First-principles data

## P-doped 2H-MoSe$_2$ (P63/mmc) with 1.56% of Se sites substituted (5.0×10²⁰ cm⁻³), layered bulk, neutral dopants in a periodic supercell, undoped r2SCAN+rVV10 lattice parameters, without SOC
LAK on r2SCAN+rVV10 geometries results
remark: not checked against measurements
spectral weight of the unfolded band at the Fermi surface: 61 %
P-derived fraction of the band at the Fermi level E$_F$: 8.6 %
replaced-atom character of the undoped band at the Fermi surface: 0.5 %

## ZnO (P63mc) with H on 6.25% of the O sites (2.6×10²¹ cm⁻³), periodic array of neutral dopants, at the undoped r2SCAN lattice, site symmetry 3m, no spin-orbit coupling
HSE06 on r2SCAN geometries results
remark: not checked against measurements; another form is close in energy, and other methods may prefer it
spectral weight of the unfolded band at the Fermi surface: 61 %
H-derived fraction of the band at the Fermi level E$_F$: 2.1 %
replaced-atom character of the undoped band at the Fermi surface: 3.6 %